Calculated properties

Compound, Symmetry, Case, Method, Remark, Result
MgYTl(101̄0), "P6̄2m, hexagonal", 6.5 Å slab, LDA, doubtful: it includes the strain energy of another functional's geometry, surface energy σ 1.40 J/m^2
AlSb, F-43m, "neutral Al-on-Sb antisite, 32-atom cell, Al-rich", PBE, doubtful, E_form 1.86 eV
GaSn, "I4̄m2, tetragonal", -, LDA, -, cell volume per atom 22.0 Å³ per atom
Al₅PAs₄, "I4̄, tetragonal", -, SevenNet-0 (machine-learned potential), -, elastic constant C44 45.54 GPa; polycrystalline Poisson's ratio ν (Hill average) 0.291; empirical Vickers hardness estimate 5.529 GPa; vL (polycrystal) 6.070 km/s; aggregate shear-wave velocity VS 3.296 km/s; Debye temperature (elastic) 385.3 K